Calculated properties

CH$_3$CH$_2$I(ads) → CH$_3$CHI(ads) + H(ads) on Mo(110) at a CH$_2$CHCH$_2$ precoverage of 2.7 nm⁻², 1.12 nm² cell | RPBE//rev-vdW-DF2 (remark: the barrier may be too high, as the path starts above the reactants' lowest state; any barrier to entering the layer is left out; a reactant or product has no intact minimum; further bonds break past the saddle) | E$_a$,app (from the gas-phase reactant): 1.12 eV
monoclinic Ga$_2$O$_3$, cadmium incorporated on the gallium sublattice (CdGa), octahedral Ga site, charge -1, no free-carrier scattering, 1e20 defects/cm³ | r2SCAN + T-matrix and Boltzmann transport (remark: this method missed its lab check on dopants that give free carriers; the defect's scattering is probably a little low) | mean phonon scattering rate at 1.5 THz due solely to defect-induced IFC changes: 1.1 ns⁻¹ | mean phonon scattering rate at 2 THz due solely to defect-induced IFC changes: 5.0 ns⁻¹ | mean phonon scattering rate at 3 THz due solely to defect-induced IFC changes: 65 ns⁻¹ | mean phonon scattering rate at 4 THz due solely to defect-induced IFC changes: 57 ns⁻¹ | mean phonon scattering rate at 6 THz due solely to defect-induced IFC changes: 52 ns⁻¹
ordered Hf$_{0.5}$Zr$_{0.5}$O$_2$ (space group Pc), chromium incorporated on the hafnium sublattice (CrHf), net spin 2 μB at charge 0 and 3 μB at charge -1 | DD-r2SCAN (remark: the host also self-traps holes; such barriers missed their lab check, and real ones can be far lower) | classical hole capture barrier at charge -1 from the configuration coordinate diagram: 0.12 eV | Marcus barrier height for hole trapping at the defect with charge -1: 0.05 eV
thermal ALD of CuAl2 on Al-terminated θ-CuAl2(001) from [CuI]3, then Al(CH3CH(CH2)CH3)3, doses: 10 Pa for 2 s then 100 Pa for 10 s, with 5 s purges | a mean-field microkinetic model on r2SCAN+rVV10//rev-vdW-DF2 (worse than guessing on published processes) (remark: this model missed its lab check; growth may be false or begin too cold, as the functionals may put it too far downhill; growth from the precursor alone may be false; saturation is unsure, as dense layers rebuild the surface; unlimited, CVD-like growth from an endless supply of gas, off the film's composition, with solid C favoured; the amount may depend on the film's assumed reach; the co-reactant alone keeps depositing its own metal; not yet steady) | net GPC (Al, 200 °C): 88000 atoms/nm² | net GPC (Cu, 200 °C): 70 atoms/nm²
reaction Ir(EtCp)(chd)* → Ir(cyclo[CH2CHCHCHCHCH])(EtCp)* + H* on Ir(211) precovered with 7.7 NH per nm², 1.82 nm² cell, chd: 1,3-cyclohexadiene | harmonic transition-state theory on r2SCAN+rVV10//rev-vdW-DF2 (remark: the same calculation in rev-vdW-DF2 missed its lab check on clean surfaces' barriers; an adsorbate's ring lies on the surface, and has nearly left its metal; may be too fast, as any rise to the separated fragments isn't counted) | log10 of the forward rate constant in s⁻¹ at 200 °C: 5.4 | log10 of the forward rate constant in s⁻¹ at 300 °C: 6.6 | log10 of the forward rate constant in s⁻¹ at 400 °C: 7.5
amorphous InZnO_x (In/Zn = 5/1), In atom (bonded to 5 O and 1 H; to 5 O without the defect; 2.13 Å from the defect) at interstitial H (charge -1; as H on metal; nearest metals In at 1.8 Å, In at 2.1 Å, In at 2.8 Å, In at 3.1 Å and In at 3.2 Å) | LAK on r2SCAN geometries (remark: such values missed their lab check, which had only other elements; a learned potential made the glass; usually not the lowest form at this charge) | ¹¹⁵In quadrupole coupling C_Q (eQV_zz/h): -46 MHz
ZnO, lead incorporated on the zinc sublattice (PbZn), net spin 1 μB at charge +1 and 0 μB at charge 0 | DD-r2SCAN | mass-weighted structural difference ΔQ = (Σ m$_i$ ΔR_i²)^½ between charge states +1 and 0: 1.92 amu^½ Å | largest atomic displacement between the +1 and 0 charge states: 0.23 Å
tetragonal (P42/nmc) ZrO2 with La on 6.25% of the cation sites and compensating vacancies on 1.56% of the O sites, clamped to the polar phase's (001) plane at -2% biaxial strain, in its own lowest orientation, one quasi-random Zr30La2O63 cell | HSE06 on r2SCAN+rVV10 geometries (remark: the same calculation in r2SCAN+rVV10 missed its lab check) | energy relative to the polar orthorhombic Pca2_1 film: -3.5 meV per formula unit
MgCp2 adsorbed on bare TiN(111), ending in Ti, coverage 1.08 per nm², intact | r2SCAN+rVV10 (remark: partly dissociated, with a bond stretched by over 18%; may include a change of the slab's magnetic state; the slab's magnetism is unchecked; the slab's magnetism is probably much exaggerated; at best metastable, as a reacted form is lower in r2SCAN+rVV10) | length of the shortest adsorbate-to-surface Mg-Ti bond: 2.71 Å | length of the shortest adsorbate-to-surface C-Ti bond: 2.10 Å | length of the shortest adsorbate-to-surface H-Ti bond: 1.94 Å | largest adsorption-induced change in Mg-C bond length: 2.517 Å | largest Δd(C-C) on adsorption: 0.123 Å | largest adsorption-induced change in C-H bond length: 0.101 Å
otherwise hydrogen-covered silicon (110) face, band of the Si-H stretch of SiH bonded to three Si (2 modes per cell) beside the reacting site before the step SiH2Cl2(g) → SiHCl2* + H* (at two bonded surface atoms (bare Si and bare Si)), 1.3 nm² cell | r2SCAN+rVV10 (remark: not checked against measurements) | infrared intensity per cell for polarization perpendicular to the surface: 20 km/mol
gaseous RuH2F, name: fluorodihydridoruthenium | binary-encounter-Bethe (BEB) theory on Hartree-Fock orbitals with an ωB97M-V threshold (remark: not checked against measurements; a species has a lower, rearranged form) | Maxwellian-averaged ionization rate coefficient at an electron temperature of 2 eV: 1.2e-16 m³/s | Maxwellian-averaged ionization rate coefficient at an electron temperature of 3 eV: 1.1e-15 m³/s | Maxwellian-averaged ionization rate coefficient at an electron temperature of 5 eV: 7.7e-15 m³/s | Maxwellian-averaged ionization rate coefficient at an electron temperature of 10 eV: 4.3e-14 m³/s
NH$_3$/Ru(10$\bar{1}$5) with 1.8 preadsorbed C6H5C2H5 per nm², 1.69 nm² cell, PhEt: ethylbenzene | optB88-vdW//rev-vdW-DF2 (remark: the same calculation in rev-vdW-DF2 missed its lab check on clean surfaces; the clean surface's cell may differ in width) | shift in adsorption energy vs. the clean surface (positive if weaker): 0.38 eV
bare Ta(110) substrate, ordered monolayer of the phosphonic acid C8H19O3P (R-PO(OH)2 → RPO3* + H2, R = octyl), 3.72 molecules per nm², 2 per cell | optB88-vdW on rev-vdW-DF2 geometries (remark: this kind of calculation missed its lab check; such changes were mostly too negative; noisy by about 0.05 eV) | work function shift relative to the uncoated surface: -2.32 eV
amorphous In-Zn oxide (In:Zn = 1:2), O atom (bonded to 1 In and 3 Zn; 3.26 Å from the defect) at an O vacancy (charge 0; the missing O was bonded to 2 In and 1 Zn; nearest metals Zn at 1.6 Å, In at 1.7 Å, In at 1.8 Å, In at 3.3 Å and Zn at 3.6 Å) | LAK on r2SCAN geometries (remark: such values missed their lab check; a learned potential made the glass) | nuclear quadrupole coupling constant C_Q of ¹⁷O: -2.74 MHz
clean rutile TiO$_2$ (110) surface, ordered monolayer of the thiol C7H8S (R-SH → RS* + H*, R = benzyl, H* on a surface anion) | BEEF-vdW on rev-vdW-DF2 geometries (remark: this kind of calculation missed its lab check; sensitive to the slab's thickness; at one density or more, not every molecule is bonded to the surface; at one density or more, protons moved, so the layer isn't quite the equation's product) | grafting density σ with minimum energy per molecule (σ = 2.61, 3.49 or 5.23): 3.49 molecules/nm²
pristine monoclinic WO$_3$(001), recoil ejection of O from the surface, kick along the outward normal to the O atom, which has 1 O-W bond to the surface and is outermost, 1.08 nm² cell at 0 K, one trajectory after a recoil of 8.301 eV | r2SCAN molecular dynamics | maximum restoring force on the O atom: 8.26 eV/Å | outward normal displacement of O at peak force: 0.44 Å | polar angle of the outgoing velocity as the O comes free: 18 deg | lateral kinetic energy of the O atom as it clears the surface: 0.04 eV | slab kinetic energy as the O atom clears the surface: 0.62 eV | largest slab-atom displacement at the moment the ejected O comes clear: 0.49 Å
amorphous GaZnO_x (Ga/Zn = 2/1), Ga atom (neighbours O at 1.89, 1.91, 1.94 and 2.01 Å; H at 1.64 Å; nearest metal Zn at 2.91 Å; 1.64 Å from the defect) at an O vacancy holding one H (charge -1; as H on metal; the missing O was bonded to 3 Ga; nearest metals Ga at 1.5 Å, Ga at 2.0 Å, Zn at 2.7 Å, Ga at 2.8 Å and Zn at 3.4 Å) | r2SCAN ΔSCF (remark: not checked against measurements; a learned potential made the glass; metals trap two of the electrons; without the cell's charged background, about 0.2 eV higher per unit of positive charge) | Ga 2p core-level binding energy shift relative to the Ga average in the defect-free film: -0.31 eV
hexagonal GeO$_2$, complex of nitrogen incorporated on the oxygen sublattice and nitrogen incorporated on the oxygen sublattice (NO–NO), in its lowest form at each charge | r²SCAN (remark: not checked against measurements) | (+/0) charge transition level above the VBM: 2.32 eV | rate of change with pressure of E$_T$ − E$_V$ for the (+1/0) level: 17 meV/GPa | pressure coefficient of the energy separation from the (+1/0) level up to the CBM: 25 meV/GPa
amorphous InGaZnO$_4$ surface with 6.9 OH groups per nm², band of the O-H stretch of OH bonded to Ga (the higher in wavenumber of 2 such; one mode per cell) at the reacting site after the step O-GaMe2* + H2O → O-GaMe(OH)* + CH4 (earlier: GaMe3 binds at O-H and loses Me as CH4), 1.2 nm² cell | GGA-PBEsol (remark: such values missed their lab check in r2SCAN+rVV10; one small patch, and a learned potential made the glass; the product may have lower forms) | ω$_{harm}$: 3704 cm⁻¹
a-In–Ga–Zn–O with cation ratio In:Ga:Zn = 2:3:1, Ga atom (bonded to 5 O; 3.64 Å from the defect) at an O vacancy (charge 0; the missing O was bonded to 1 In, 2 Ga and 1 Zn; nearest metals In at 1.6 Å, Ga at 1.7 Å, Ga at 2.3 Å, Zn at 2.8 Å and Ga at 3.4 Å) | LAK on r2SCAN geometries (remark: such values missed their lab check; a learned potential made the glass) | ⁷¹Ga quadrupole coupling constant (C_Q): 9.5 MHz
niobium at the coincidence interface joining Cu(111) to bcc Ta(110), one solute atom per 0.78 nm², matched at 14:10 surface cells, rotated by 10.2°, Ta strained by 3.1% and -2.7% | r²SCAN (remark: not checked against measurements; an idealized interface, with no sites tried inside the Ta) | E$_{seg}$ at the most favorable segregation site, relative to a substitutional site in bulk Cu (negative if bound): -0.82 eV
GaAs, tin incorporated on the arsenic sublattice (SnAs), charge 0, spin 1/2, about C1 symmetry, nucleus: Sn with 4 Ga at 2.54 to 2.65 Å, part of the defect and with the most spin | PBEsol on HSE06 geometries (remark: probably depends on the cell's size; sensitive to the k-mesh) | net spin within the atom's Voronoi cell: 0.133 electrons
amorphous HfO$_2$ surface with 6.7 OH groups per nm², band of the O-H stretch of hydrogen-bonded OH bonded to two Hf (the higher in wavenumber of 2 such; one mode per cell) at the reacting site after the step O-H* + O-HfCl3* → (O)2HfCl2* + HCl (earlier: HfCl4 binds at O-H and loses Cl as HCl), 1.2 nm² cell | GGA-PBEsol (remark: not checked against measurements; one small patch, and a learned potential made the glass; the product may have lower forms) | infrared intensity per cell for polarization perpendicular to the surface: 2.7 km/mol
hexagonal AlN (space group P6$_3$mc), (10$\bar{1}$0) cleavage through a layer of substitutional Se on N sites, wurtzite structure, 1.62 Se per nm² or 1 per 4 primitive cells of the plane, neutral cell, cut between atomic planes 1.79 Å apart, with Al and N outermost on both sides, with Se in the crystal before cleaving | r²SCAN | q$_{Bader}$(Se): -1.63 e | d$_{min}$(Se-Al): 2.278 Å | μ(Se): 0.00 μB | length increase ΔL perpendicular to the sheet: 0.15 Å